Calculated properties

MnNiV2O7 (space group C2) | r2SCAN (remark: not the ground state; doubtful) | effective mass of electrons 2.48 m0
tetragonal CaMg2CdTe2Se2 (space group I4/mmm) | LDA | effective mass of electrons 0.23 m0
monoclinic Mg2NbN3 (space group C2/c) | PBEsol | effective mass of electrons 0.59 m0
monoclinic InGaSe2 (space group C2/m) | rev-vdW-DF2 | effective mass of electrons 0.07 m0
trigonal Y2SSeH2 (space group P-3m1) | HSE06 | effective mass of electrons 0.29 m0
orthorhombic Cd4HgSeTe4 (space group Imm2) | HSE12 | effective mass of electrons 0.09 m0
monoclinic KYSiSe4 (space group P21) | PBEsol | effective mass of electrons 0.94 m0
orthorhombic Cs4HF2Br (space group Pmmm) | HSEsol | effective mass of electrons 0.64 m0
rhombohedral Mg2Pb3S4Se (space group R-3m) | r2SCAN | effective mass of electrons 0.34 m0
rhombohedral H3OBr (space group R3m) | LDA | effective mass of electrons 0.37 m0
monoclinic HfSn2S5Se (space group Cm) | r2SCAN+rVV10 | effective mass of electrons 0.82 m0
tetragonal SiSe2 (space group P-4m2), 2D slab, 1L | rSCAN | effective mass of electrons 0.24 m0
triclinic Zn2Cd4S5Se (space group P1) | r2SCAN+D3(BJ)-ATM | effective mass of electrons 0.16 m0
monoclinic SrLaCuSe3 (space group P21/m) | r2SCAN+SOC | effective mass of electrons 0.55 m0
monoclinic Cd5SeS2Te2 (space group Cm) | LMBJ | effective mass of electrons 0.18 m0
monoclinic Al3In3Ga2P2As6 (space group Cm) | r2SCAN | effective mass of electrons 0.10 m0
rhombohedral Sn2Ge3Se2Te3 (space group R3m) | PBEsol (remark: doubtful: the gap is so narrow that the bands may be inverted) | effective mass of electrons 0.13 m0
tetragonal BaSrAgSbO6 (space group I-4) | TM (remark: doubtful) | effective mass of electrons 1.86 m0
monoclinic KRb2Tl3I6 (space group C2/m) | HSE06 | effective mass of electrons 0.42 m0
BiSb7O12 (space group P1) | PBEsol | effective mass of electrons 0.83 m0
LaY2ScO6 (space group Cm) | PBEsol | effective mass of electrons 2.02 m0
triclinic In2Ga7BN10 (space group P1) | MS0 | effective mass of electrons 0.14 m0
tetragonal CdZn4O5 (space group I-4) | HSE03 | effective mass of electrons 0.21 m0
monoclinic GeSiO4 (space group P21/c) | WC | effective mass of electrons 0.36 m0
monoclinic MgCd3SeSTe2 (space group Cm) | TM | effective mass of electrons 0.12 m0
monoclinic HfZr2S2Se4 (space group Cm) | rVV10 (remark: doubtful) | effective mass of electrons 0.56 m0
Mg2Cd2HgTe5 (space group Imm2) | r2SCAN | effective mass of electrons 0.13 m0
rhombohedral Cs2K2CdAs2 (space group R-3m) | r2SCAN | effective mass of electrons 0.29 m0
hexagonal GeI2 (space group P63mc), 2D slab, 1L | rVV10 | effective mass of electrons 0.23 m0
tetragonal Cs2BaSrTe2F2 (space group P4mm) | LDA | effective mass of electrons 1.15 m0
triclinic MgHg2O3 (space group P1) | rev-vdW-DF2 | effective mass of electrons 1.04 m0
Lu5Sc3C6 (space group P1) | HSE06 (remark: doubtful) | effective mass of electrons 0.26 m0